At the DFT (r2SCAN) level, ordered Sc0.625Ga0.375N (Pmmm) shows a CBM effective mass of 0.32 m0.

At the DFT (r2SCAN) level, AuCuGa2S4 (I-4) shows a CBM effective mass of 0.13 m0.

At the HSE06+D3(BJ) level, Ga2O11Si4 (P-1) shows a CBM effective mass of 0.50 m0.

At the mBEEF level, AsLi2Na (Fm-3m) shows a CBM effective mass of 0.31 m0.